First-principles data

r2SCAN predicts that Sr2NiN2 [I4/mmm] has a maximum phonon frequency of 820 cm⁻¹, a frequency of the highest longitudinal optical (LO) mode at the Γ point of 820 cm⁻¹, an arithmetic mean of the phonon frequencies of 260 cm⁻¹, a Debye temperature from the first moment of the phonon density of states of 500 K, a maximum phonon gap of 331 cm⁻¹ and a ZPVE of 48.4 meV per atom.
r2SCAN predicts that sodium strontium orthoborate [P2_1/c] has a maximum phonon frequency of 1365 cm⁻¹, a frequency of the highest longitudinal optical (LO) mode at the Γ point of 1365 cm⁻¹, an arithmetic mean of the phonon frequencies of 434 cm⁻¹, a Debye temperature from the first moment of the phonon density of states of 833 K, a maximum phonon gap of 302 cm⁻¹ and a ZPVE of 80.8 meV per atom.
r2SCAN gives CaIr2Ge2 [I4/mmm] a √⟨u²⟩ per Cartesian component for Ca at 298 K of 0.090 angstrom, a √⟨u²⟩ per Cartesian component for Ir at 298 K of 0.066 angstrom and a √⟨u²⟩ per Cartesian component for Ge at 298 K of 0.069 angstrom.
r²SCAN with spin–orbit coupling predicts that ThCuPO [P4/nmm] (remark: The undoped crystal's own electrons and holes change the coefficient by 10 μV/K or more up to 10²⁰ per cm³ at 300 K, up to 10²⁰ at 600 K and up to 10²⁰ at 900 K, and the second set's often at heavier doping and lower temperature too. Those values hang on the overlap, and on giving electrons and holes the same relaxation time. r2SCAN can close a real gap) has a 300 K conductivity-to-relaxation-time ratio (undoped) of 8.0 ×10¹⁸ per Ω m s, a 600 K conductivity-to-relaxation-time ratio (undoped) of 11 ×10¹⁸ per Ω m s and a 900 K conductivity-to-relaxation-time ratio (undoped) of 14 ×10¹⁸ per Ω m s.
r²SCAN+U predicts that Al2V4O9 [C2/c] has a net spin moment of 0.00 μB/atom.
r²SCAN+rVV10 and r²SCAN predicts that K3BP2 [C2/c] has an effective LO phonon energy ħω_LO of 25 meV.
r2SCAN gives Sc4SeS2 [R-3m] a Δa/a0 in percent at a ΔV/V0 of 1% of 0.36 and a percentage change in lattice constant c for a volume change of 1% of 0.29.
r²SCAN with spin–orbit coupling predicts that holes in γ-germanium(II) selenide [P6_3mc] (remark: The undoped crystal's own electrons and holes change the coefficient by 10 μV/K or more up to 10¹⁹ per cm³ at 300 K, up to 10²⁰ at 600 K and up to 10²⁰ at 900 K, and the second set's often at heavier doping and lower temperature too. Those values, of which some even have their sign reversed, hang on the gap, and on giving electrons and holes the same relaxation time. r2SCAN usually makes a gap too narrow. HSE06 gives these bands a gap of 0.21 eV) has a largest ratio of power factor to scattering time at 600 K with a thermopower of at least 100 μV/K in magnitude of 10 ×10¹⁰ W/(m K² s) and a largest ratio of power factor to scattering time at 900 K with a thermopower of at least 100 μV/K in magnitude of 15 ×10¹⁰ W/(m K² s).
HSE06 with spin–orbit coupling gives ZnSnSbAs [Cc] a Seebeck coefficient at zero doping and 300 K with 1/τ(E) ∝ DOS(E) of -755 μV K⁻¹, a Seebeck coefficient at zero doping and 600 K with 1/τ(E) ∝ DOS(E) of -378 μV K⁻¹ and a Seebeck coefficient at zero doping and 900 K with 1/τ(E) ∝ DOS(E) of -253 μV K⁻¹.
r²SCAN and HSE06 gives pyrochlore Nd2Tc2O7 a static dielectric constant κ of 20.6.
r²SCAN+rVV10 predicts that ordered Ba0.5Sr0.5S [R-3m] has a vibrational free energy F_vib at T = 50 K of 27 meV per atom, a vibrational free energy F_vib at T = 100 K of 22 meV per atom, a vibrational free energy F_vib at T = 200 K of 1 meV per atom, a vibrational free energy F_vib at T = 298 K of -31 meV per atom, a vibrational free energy F_vib at T = 600 K of -175 meV per atom and a vibrational free energy F_vib at T = 1000 K of -424 meV per atom.
r²SCAN with spin–orbit coupling predicts that holes in BaBi2O6 [P-31m] has a thermoelectric power at 300 K and a carrier density of 1e+18 cm⁻³ of 805 μV K⁻¹, a thermoelectric power at 300 K and a carrier density of 1e+19 cm⁻³ of 606 μV K⁻¹, a thermoelectric power at 300 K and a carrier density of 1e+20 cm⁻³ of 408 μV K⁻¹ and a thermoelectric power at 300 K and a carrier density of 1e+21 cm⁻³ of 210 μV K⁻¹.